Calculated properties

* LaYNi₂O₆ in R3, no. 146: r²SCAN+U ρ 6.65 g cm⁻³, energy relative to competing phases 27 meV atom⁻¹
* L12 TiPt3 in Pm-3m: r2SCAN meta-GGA ρ 17.44 g cm⁻³, energy relative to competing phases -63 meV atom⁻¹, cohesive energy Ec 6.35 eV/atom, density of states at the Fermi level 0.25 per eV per atom
* Tm₂O₂Te in P-3m1, no. 164: r2SCAN meta-GGA ρ 9.16 g cm⁻³
* Mg2Ni3O8 in C2/m, no spin: r²SCAN+U ρ 4.40 g cm⁻³, density of states at the Fermi level 0.111 per eV per atom
* KOsO₃ in Pm-3m, no. 221: r2SCAN meta-GGA ρ 7.81 g cm⁻³, energy relative to competing phases 43 meV atom⁻¹, cohesive energy Ec 4.93 eV/atom
* NiAuPbSn in P3m1, no. 156: r2SCAN meta-GGA ρ 11.71 g cm⁻³, energy relative to competing phases 82 meV atom⁻¹, cohesive energy Ec 3.61 eV/atom, density of states at the Fermi level 0.55 per eV per atom
* Sc₂FeRh₄SiB₂ in P4/mbm, no. 127: r2SCAN meta-GGA ρ 8.17 g cm⁻³, energy relative to competing phases -4 meV atom⁻¹, cohesive energy Ec 6.04 eV/atom, density of states at the Fermi level 0.17 per eV per atom
* Eu3HSCl5 in Cm: r²SCAN+rVV10 ρ 4.39 g cm⁻³, cohesive energy Ec 4.25 eV/atom
* Cs₂K₃Zn₅As₅ in Cm, no. 8: r²SCAN+rVV10 ρ 4.36 g cm⁻³, energy relative to competing phases 12 meV atom⁻¹, cohesive energy Ec 2.44 eV/atom
* FeHfTa₂O₈ in P2, no. 3: GGA-PBE ρ 8.37 g cm⁻³, energy relative to competing phases 39 meV atom⁻¹, cohesive energy Ec 7.05 eV/atom
* NaTl₃Cl₄ in Pm-3m, no. 221: r²SCAN+rVV10 ρ 5.28 g cm⁻³, energy relative to competing phases 82 meV atom⁻¹, cohesive energy Ec 3.05 eV/atom
* Fe2(O2)(P2O7) in P-1: r²SCAN+U ρ 2.76 g cm⁻³, energy relative to competing phases 140 meV atom⁻¹